Relaxed structures from a DFT study of Rh on Ir's site at the 1/2⟨110⟩ edge dislocation in Ir (Fm-3m)

They can include metastable forms and reference structures, such as a clean host or a free molecule. Learned potentials proposed many of the starting structures, and made any amorphous part.

The defect in the perfect supercell (Ir287Rh), relaxed in PBEsol with the first 48 atoms held:
288
Lattice="21.6691 0 0 10.8345 19.9043 0 0 0 9.383" pbc="T T T"
Ir 5.417 6.635 0
Ir 8.126 6.635 0
Ir 10.835 6.635 0
Ir 13.543 6.635 0
Ir 9.48 2.212 0.782
Ir 17.606 8.846 0.782
Ir 20.315 8.846 0.782
Ir 23.023 8.846 0.782
Ir 20.315 15.481 0.782
Ir 8.126 4.423 1.564
Ir 10.835 4.423 1.564
Ir 18.96 11.058 1.564
Ir 21.669 11.058 1.564
Ir 9.48 0 2.346
Ir 6.772 6.635 2.346
Ir 9.48 6.635 2.346
Ir 12.189 6.635 2.346
Ir 20.315 13.27 2.346
Ir 16.252 8.846 3.128
Ir 18.96 8.846 3.128
Ir 21.669 8.846 3.128
Ir 24.378 8.846 3.128
Ir 9.48 4.423 3.91
Ir 20.315 11.058 3.91
Ir 5.417 6.635 4.692
Ir 8.126 6.635 4.692
Ir 10.835 6.635 4.692
Ir 13.543 6.635 4.692
Ir 9.48 2.212 5.473
Ir 17.606 8.846 5.473
Ir 20.315 8.846 5.473
Ir 23.023 8.846 5.473
Ir 20.315 15.481 5.473
Ir 8.126 4.423 6.255
Ir 10.835 4.423 6.255
Ir 18.96 11.058 6.255
Ir 21.669 11.058 6.255
Ir 9.48 0 7.037
Ir 6.772 6.635 7.037
Ir 9.48 6.635 7.037
Ir 12.189 6.635 7.037
Ir 20.315 13.27 7.037
Ir 16.252 8.846 7.819
Ir 18.96 8.846 7.819
Ir 21.669 8.846 7.819
Ir 24.378 8.846 7.819
Ir 9.48 4.423 8.601
Ir 20.315 11.058 8.601
Ir 0 0.001 0.001
Ir 2.708 -0.001 0
Ir 5.417 0 0
Ir 8.126 0 0
Ir 10.835 0 0
Ir 13.543 0 0
Ir 16.252 -0.001 0
Ir 18.96 0.001 0.001
Ir 16.252 6.634 0
Ir 18.96 6.634 0
Ir 21.669 6.634 0
Ir 24.378 6.634 0
Ir 8.126 13.27 0
Ir 10.834 13.27 0
Ir 13.543 13.27 0
Ir 16.252 13.27 0
Ir 18.961 13.27 0
Ir 21.669 13.27 0
Ir 24.378 13.27 0
Ir 27.087 13.27 0
Ir 1.353 2.209 0.782
Ir 4.063 2.212 0.782
Ir 6.771 2.212 0.782
Ir 12.189 2.211 0.782
Ir 14.897 2.212 0.782
Ir 17.607 2.209 0.782
Ir 20.315 2.211 0.782
Ir 6.772 8.847 0.782
Ir 9.48 8.847 0.782
Ir 12.189 8.847 0.782
Ir 14.898 8.846 0.782
Ir 25.732 8.846 0.782
Ir 9.48 15.48 0.783
Ir 12.185 15.484 0.78
Ir 14.897 15.481 0.782
Ir 17.606 15.481 0.782
Ir 23.024 15.481 0.782
Ir 25.733 15.481 0.782
Ir 28.445 15.484 0.78
Ir 2.708 4.421 1.563
Ir 5.417 4.423 1.564
Ir 13.543 4.423 1.564
Ir 16.253 4.422 1.563
Ir 18.961 4.423 1.564
Ir 21.669 4.423 1.564
Ir 8.126 11.058 1.564
Ir 10.835 11.058 1.564
Ir 13.543 11.058 1.564
Ir 16.252 11.058 1.564
Ir 24.378 11.058 1.564
Ir 27.086 11.058 1.564
Ir 10.835 17.692 1.565
Ir 13.542 17.693 1.565
Ir 16.252 17.693 1.564
Ir 18.96 17.693 1.564
Ir 21.669 17.693 1.564
Ir 24.378 17.693 1.564
Ir 27.088 17.693 1.565
Ir 29.794 17.692 1.565
Ir 1.354 0 2.345
Ir 4.063 0 2.346
Ir 6.771 0 2.346
Ir 12.189 0 2.346
Ir 14.898 0 2.346
Ir 17.606 0 2.346
Ir 4.063 6.635 2.346
Ir 14.897 6.635 2.346
Ir 17.606 6.634 2.346
Ir 20.315 6.635 2.346
Ir 23.023 6.634 2.346
Ir 9.48 13.272 2.345
Ir 12.189 13.27 2.346
Ir 14.897 13.27 2.346
Ir 17.606 13.27 2.346
Ir 23.024 13.27 2.346
Ir 25.733 13.27 2.346
Ir 28.441 13.27 2.346
Ir 31.149 19.901 2.342
Ir 2.709 2.211 3.128
Ir 5.417 2.211 3.128
Ir 8.126 2.212 3.128
Ir 10.835 2.212 3.128
Ir 13.543 2.211 3.128
Ir 16.252 2.212 3.128
Ir 18.961 2.211 3.128
Ir 21.669 2.211 3.128
Ir 5.417 8.847 3.128
Ir 8.126 8.847 3.128
Ir 10.834 8.847 3.128
Ir 13.543 8.847 3.128
Ir 10.834 15.481 3.128
Ir 13.543 15.481 3.127
Ir 16.252 15.481 3.128
Ir 18.96 15.481 3.128
Ir 21.669 15.481 3.128
Ir 24.378 15.481 3.128
Ir 27.087 15.481 3.127
Ir 29.796 15.481 3.128
Ir 4.063 4.423 3.909
Ir 6.771 4.423 3.91
Ir 12.189 4.423 3.91
Ir 14.898 4.423 3.91
Ir 17.606 4.423 3.91
Ir 20.315 4.421 3.911
Ir 23.023 4.423 3.91
Ir 6.772 11.058 3.909
Ir 9.48 11.06 3.909
Ir 12.189 11.058 3.909
Ir 14.897 11.058 3.91
Ir 17.606 11.058 3.91
Ir 23.023 11.058 3.91
Ir 25.732 11.058 3.91
Ir 12.186 17.693 3.91
Ir 14.897 17.693 3.91
Ir 17.605 17.693 3.91
Ir 20.315 17.693 3.91
Ir 23.024 17.693 3.91
Ir 25.732 17.693 3.91
Ir 28.444 17.693 3.909
Ir 31.149 17.693 3.91
Ir -0.001 0 4.692
Ir 2.708 0 4.692
Ir 5.417 0 4.692
Ir 8.126 0 4.691
Ir 10.834 0 4.692
Ir 13.543 0 4.692
Ir 16.252 0 4.692
Ir 18.961 0 4.692
Ir 16.252 6.634 4.691
Ir 18.961 6.634 4.692
Ir 21.669 6.634 4.692
Ir 24.378 6.634 4.692
Ir 8.126 13.27 4.692
Ir 10.834 13.27 4.692
Ir 13.543 13.27 4.691
Ir 16.252 13.27 4.691
Ir 18.96 13.27 4.691
Ir 21.669 13.27 4.691
Ir 24.378 13.27 4.691
Ir 27.086 13.27 4.691
Ir 1.354 2.211 5.474
Ir 4.062 2.211 5.473
Ir 6.771 2.212 5.473
Ir 12.189 2.212 5.474
Ir 14.898 2.211 5.473
Ir 17.606 2.211 5.474
Ir 20.315 2.209 5.475
Ir 6.772 8.847 5.473
Ir 9.48 8.847 5.474
Ir 12.189 8.847 5.473
Ir 14.898 8.846 5.473
Ir 25.732 8.846 5.473
Ir 9.48 15.485 5.478
Ir 12.189 15.481 5.474
Ir 14.897 15.481 5.474
Ir 17.606 15.481 5.473
Ir 23.024 15.481 5.473
Ir 25.732 15.481 5.474
Ir 28.441 15.481 5.474
Ir 2.708 4.423 6.256
Ir 5.417 4.423 6.255
Ir 13.543 4.423 6.255
Ir 16.252 4.423 6.256
Ir 18.96 4.423 6.256
Ir 21.669 4.423 6.255
Ir 8.126 11.058 6.255
Ir 10.834 11.058 6.255
Ir 13.542 11.06 6.256
Ir 16.252 11.058 6.255
Ir 24.378 11.058 6.255
Ir 27.087 11.06 6.256
Ir 10.835 17.693 6.255
Ir 13.542 17.692 6.254
Ir 16.252 17.693 6.255
Ir 18.96 17.693 6.255
Ir 21.669 17.693 6.255
Ir 24.378 17.693 6.255
Ir 27.088 17.692 6.254
Ir 29.795 17.693 6.255
Ir 4.062 0 7.037
Ir 6.771 0 7.037
Ir 12.189 0 7.037
Ir 14.898 0 7.037
Ir 20.315 0.001 7.037
Ir 4.063 6.635 7.037
Ir 14.898 6.635 7.037
Ir 17.606 6.634 7.037
Ir 20.315 6.635 7.038
Ir 23.023 6.635 7.037
Ir 9.48 13.27 7.037
Ir 12.188 13.272 7.038
Ir 14.898 13.27 7.037
Ir 17.606 13.27 7.037
Ir 23.024 13.27 7.037
Ir 25.732 13.27 7.037
Ir 28.442 13.272 7.038
Ir 12.185 19.901 7.04
Ir 28.444 19.901 7.04
Ir 2.708 2.211 7.819
Ir 5.417 2.211 7.819
Ir 8.126 2.212 7.819
Ir 10.834 2.212 7.819
Ir 13.543 2.211 7.819
Ir 16.252 2.211 7.819
Ir 18.961 2.211 7.82
Ir 21.669 2.211 7.819
Ir 5.417 8.847 7.819
Ir 8.126 8.847 7.819
Ir 10.835 8.847 7.819
Ir 13.543 8.847 7.819
Ir 10.835 15.48 7.819
Ir 13.543 15.482 7.819
Ir 16.252 15.481 7.819
Ir 18.96 15.481 7.819
Ir 21.669 15.481 7.819
Ir 24.378 15.481 7.819
Ir 27.087 15.482 7.819
Ir 29.795 15.48 7.819
Ir 4.063 4.423 8.601
Ir 6.771 4.423 8.601
Ir 12.189 4.423 8.601
Ir 14.897 4.423 8.601
Ir 17.606 4.423 8.601
Ir 20.315 4.423 8.601
Ir 23.023 4.423 8.601
Ir 6.772 11.058 8.601
Ir 9.48 11.059 8.601
Ir 12.189 11.058 8.601
Ir 14.898 11.058 8.601
Ir 17.606 11.058 8.601
Ir 23.023 11.058 8.601
Ir 25.732 11.058 8.601
Ir 12.19 17.693 8.601
Ir 14.895 17.693 8.601
Ir 17.604 17.693 8.601
Ir 20.315 17.693 8.601
Ir 23.025 17.693 8.601
Ir 25.734 17.693 8.601
Ir 28.44 17.693 8.601
Rh 31.149 17.693 8.601
